First-principles data

PBEsol on HSE06 geometries gives a technetium-on-hafnium substitution in monoclinic HfO2 (P2_1/c, monoclinic) (charge 0, spin 3/2, about C1 symmetry, nucleus: Tc with 6 O at 1.93 to 2.16 Å, part of the defect and with the most spin) (remark: not checked against measurements) a quadrupole coupling eQVzz/h of ⁹⁹Tc of -8.32 MHz.

r2SCAN on HSE06 geometries gives a technetium-on-gallium substitution in InGaZnO4 (P2/m, monoclinic) (Ga and Zn ordered in rows, charge +1, spin 3/2, about Cs symmetry, nucleus: Tc with 5 O at 1.89 to 2.09 Å, part of the defect and with the most spin) (remark: not checked against measurements) a quadrupole coupling eQVzz/h of ⁹⁹Tc of -50.1 MHz.

r2SCAN on HSE06 geometries predicts that Tc on Ti's site in tetragonal SrTiO3 (I4/mcm) (charge +2, spin 1/2, about C1 symmetry, nucleus: Tc with 6 O at 1.82 to 1.98 Å, part of the defect and with the most spin) (remark: not checked against measurements; some of the distortion may be the host's own) has a quadrupole coupling eQVzz/h of ⁹⁹Tc of -6.05 MHz.